Computed values

Task: estimate the DFT-HSE06 result for an O interstitial paired with an O interstitial in monoclinic hafnia [P2$_1$/c] (charge -1, spin 1/2, about C1 symmetry, nucleus: Hf with 8 O at 2.06 to 2.31 Å, 2.09 Å from the atom with the most spin) (remark: this charge is never the stable one; the isotropic part lacks core polarization).
Answer: principal ¹⁷⁷Hf hyperfine value (smallest in size) -27.2 MHz, principal ¹⁷⁷Hf hyperfine value (middle in size) -27.7 MHz and principal ¹⁷⁷Hf hyperfine value (largest in size) -29.3 MHz